First-principles data

## W<sub>3</sub>CrSb<sub>8</sub> (space group P422)
HSE06 hybrid DFT results
remark: not the ground state; doubtful
ΔE<sub>mix</sub> vs. I4/mcm CrSb<sub>2</sub> and I4/mcm WSb<sub>2</sub>: -29.94 meV/atom

## WCr<sub>3</sub>Sb<sub>8</sub> (space group P422)
DFT-LDA results
remark: doubtful: it includes the strain energy of another functional's geometry
ΔE<sub>mix</sub> vs. I4/mcm CrSb<sub>2</sub> and I4/mcm WSb<sub>2</sub>: -2.589 meV/atom